DFT results

With SG4, we obtain for orthorhombic Na₈AgAuBr₆ (space group Immm, orthorhombic) (remark: doubtful: it includes the strain energy of another functional's geometry) an energy of formation of -1.09 eV/atom.

With r2SCAN, we obtain for orthorhombic W₄Ta₃ReSn₄ (space group Amm2, orthorhombic) an energy of formation of 0.07 eV/atom.

With r2SCAN, we obtain for monoclinic La₅Nb₂O₁₂ (space group C2/m, monoclinic) (under uniaxial strain of +2.25% in the [100] direction) a density of states within about 0.4 eV of the Fermi level of 0.103 states/eV per atom, an energy relative to the unstrained cell of 3.934 meV/atom and a uniaxial stress, positive in tension of 3.721 GPa.

Calculations on NbIrSi (space group F-43m) with PET-OMat-S (machine-learned potential) yield a longitudinal speed of sound in a polycrystal of 5.769 km/s, a transverse speed of sound in a polycrystal of 3.063 km/s and an elastic Debye temperature of 391.9 K.

Calculations on trigonal CoPtPd₂Si₅ (space group P3m1, trigonal) (under uniaxial strain of +3% in the [0001] direction) with r2SCAN yield a lattice constant a of 3.696 Å, a lattice constant c of 11.68 Å, a density of 7.297 g/cm³, a mean distance to the nearest neighbour of 2.349 Å, a shortest distance from Co to its first shell of neighbours of 2.169 Å and a longest distance from Co to its first shell of neighbours of 2.666 Å.

Calculations on tetragonal Ti₃Au₂In (space group P4/mmm, tetragonal) (at 16 GPa) with PBEsol yield a density of states within about 0.2 eV of the Fermi level of 1.054 states/eV per atom.

With PET-OMat-S (machine-learned potential), we obtain for rhombohedral TiV₂CrC₄ (space group R3m, rhombohedral) (biaxially strained by +1.5% in the (0001) plane, cell otherwise fixed) an energy relative to the unstrained cell of 7.919 meV/atom and a mean in-plane stress, positive in tension of 8.915 GPa.

With EAM (force field), we obtain for Fe4Co6Pd5Pt (space group P-1) a bulk modulus of 178 GPa.

Calculations on AgGaS2 (space group P3m1) with MACE-MPA-0 (machine-learned potential) yield an energy of formation of -0.37 eV/atom. Measurements on AgGaS2 (I-42d) find a formation enthalpy of -302.8 kJ/mol (298 K, EMF).

Calculations on tetragonal NpAsTe (space group P4/nmm, tetragonal) (uniaxially strained by +3% along [001], zero transverse strain) with r2SCAN yield a density of states within about 0.2 eV of the Fermi level of 1.398 states/eV per atom, a spin polarisation near the Fermi level of 89.69 % and a largest spin moment on one atom of 3.637 μB.

With r2SCAN, we obtain for orthorhombic Ca₃SiO (space group Imma, orthorhombic) (under uniaxial strain of -0.5% in the [010] direction) an energy relative to the unstrained cell of 0.250 meV/atom and a uniaxial stress, positive in tension of -0.642 GPa.

With PET-OMAD-S (machine-learned potential), we obtain for B2 PdAl (space group Pm-3m, cubic) a volume of 14.1 Å³/atom.